Computed values

r2SCAN meta-GGA run on YPd7 (No. 225) finished: λ = 0.194, mean free path le of conduction electrons at 300 K = 13.26 nm
GFN1-xTB (tight binding) run on Ga5N4As (No. 44) finished: atomic volume = 14.7 Å3/atom
r2SCAN+rVV10 run on TiIrPtNi (No. 47) finished: atomic volume = 13.5 Å3/atom
r2SCAN meta-GGA run on Ag4OSe (No. 99) finished: computed VBM–CBM gap = 0.81 eV
MN15-L run on Pb3MgS2Se2 (R3m) finished: computed VBM–CBM gap = 0.51 eV
SevenNet-0 (machine-learned potential) run on LiCd2GaTe4 (No. 121) finished: VRH shear modulus G = 10.24 GPa, polycrystalline Young's modulus (Hill) = 27.35 GPa, second-order elastic constant C11 = 36.18 GPa, second-order elastic constant C12 = 22.39 GPa, second-order elastic constant C13 = 24.01 GPa, second-order elastic constant C33 = 37.33 GPa
MACE-MPA-0 (machine-learned potential) run on ScMnRhPt (No. 216) finished: VRH shear modulus G = 32.31 GPa, polycrystalline Young's modulus (Hill) = 90.80 GPa, second-order elastic constant C11 = 165.3 GPa, second-order elastic constant C12 = 156.4 GPa, second-order elastic constant C44 = 87.42 GPa, Hill-averaged Poisson ratio = 0.405
HSE03 run on TaTiNb4Si4 (No. 83), (001) plane strained biaxially by +0.5% finished: computed VBM–CBM gap = 0.00 eV
LAK run on Cs4TlBr5 (No. 79) finished: computed VBM–CBM gap = 4.27 eV
WC run on YZrBi (No. 139), fixed ScZrBi cell finished: mean density of states in a window of roughly ±0.2 eV centred on EF = 0.813 states/eV per atom
DFT (PBEsol) run on GePb3C3Sn (Amm2) finished: formation energy from the elements = 1.22 eV atom⁻¹
PBEsol+DMFT run on wolframite-type indium vanadate (No. 13) finished: max. long-lived d moment (PM state) = 0.000 Bohr magnetons, maximum instantaneous local moment of a d shell = 1.453 Bohr magnetons
vdW-DF run on ordered Ga0.25Al0.75 (No. 12) finished: formation energy from the elements = 0.05 eV atom⁻¹
PBEsol+D3(BJ) run on wurtzite GaP (P63mc), +2.4% biaxial strain in the (10-10) plane finished: elastic strain energy = 12.91 meV/atom, average in-plane stress (tensile positive) = 4.202 GPa
DFT-LDA run on TiS2 (P42/mnm), at 6 GPa (remark: without LO-TO splitting) finished: top zone-centre optical mode = 456 cm⁻¹
PET-OMat-S (machine-learned potential) run on ordered MnS0.75Te0.25 (No. 8) (remark: not the ground state; without LO-TO splitting) finished: top zone-centre optical mode = 277 cm⁻¹
DFT (PBEsol) run on silver indium selenide (No. 166), uniaxially strained by -0.75% along [1-100] finished: computed VBM–CBM gap = 0.00 eV [observed: unstrained AgInSe2 (chalcopyrite, I-42d): band gap = 1.24 eV (direct)]
HSE06 hybrid DFT run on CuHg2GaTe3S (No. 8) finished: directionally averaged hole effective mass (harmonic mean) = 0.143 m₀, mixing energy relative to CuHg2GaTe4 and CuHg2GaS4 in the I-42m structure = 20.88 meV/atom
GFN1-xTB (tight binding) run on Pb3ZnSe3Te (R3m) finished: atomic volume = 25.9 Å3/atom
r2SCAN meta-GGA run on TiIrAl4 (No. 65) finished: atomic volume = 18.4 Å3/atom
DFT (PBEsol) run on Zr2AuAg (No. 25), fixed Zr2AuZn cell finished: mean density of states in a window of roughly ±0.2 eV centred on EF = 1.031 states/eV per atom, average band velocity magnitude at EF = 3.297 10⁵ m/s, direction-averaged ωp = 4.818 eV, orientation-averaged ρλ product = 9.205 10⁻¹⁶ Ω m²
SOGGA run on ZrTaRu (No. 107) finished: mean density of states in a window of roughly ±0.2 eV centred on EF = 0.393 states/eV per atom, average band velocity magnitude at EF = 5.751 10⁵ m/s
PET-OMat-S (machine-learned potential) run on PdNiB2 (No. 31) finished: lowest q = 0 optical phonon frequency ν_opt (minus sign if imaginary) = 113.0 cm⁻¹
mBEEF run on YRhPtPd (No. 47) finished: mean density of states in a window of roughly ±0.2 eV centred on EF = 0.985 states/eV per atom, average band velocity magnitude at EF = 3.622 10⁵ m/s
DFT (PBEsol) run on ordered Ga0.8Al0.2N (No. 82) finished: atomic volume = 11.2 Å3/atom
DFT-LDA run on manganese mononitride (No. 189) finished: mean density of states in a window of roughly ±0.2 eV centred on EF = 1.037 states/eV per atom, near-EF spin polarization = -19.51 %, largest local magnetic moment (spin contribution) = 0.849 Bohr magnetons [observed: MnN (θ, tetragonally distorted rocksalt, I4/mmm): ordered moment = 3.3 μB (for Mn, 298 K, neutron powder diffraction)]
r2SCAN meta-GGA run on ordered Ga0.2Al0.8N (No. 71) finished: computed VBM–CBM gap = 3.79 eV
DFT (PBEsol) run on ordered MgMnSi0.75Ge0.25 (No. 107), uniaxially strained by +0.5% along [110] (remark: not the ground state; without LO-TO splitting) finished: top zone-centre optical mode = 377 cm⁻¹
rigid-ion Morse (force field) run on pyrite-type SnO2 (Pa-3), +1% uniaxial strain along [111], other dimensions held finished: lowest q = 0 optical phonon frequency ν_opt (minus sign if imaginary) = 128.6 cm⁻¹
AM05 run on SrRhZn (No. 187) finished: formation energy from the elements = -0.20 eV atom⁻¹
HSE06 hybrid DFT run on K2S2O5 (No. 11), (001) plane strained biaxially by -0.75% finished: lowest q = 0 optical phonon frequency ν_opt (minus sign if imaginary) = 45.24 cm⁻¹
PET-OMat-S (machine-learned potential) run on CsZnAs (No. 194) finished: VRH shear modulus G = 16.31 GPa, polycrystalline Young's modulus (Hill) = 40.38 GPa, second-order elastic constant C11 = 64.85 GPa, second-order elastic constant C12 = 18.69 GPa, second-order elastic constant C13 = 7.68 GPa, second-order elastic constant C33 = 42.06 GPa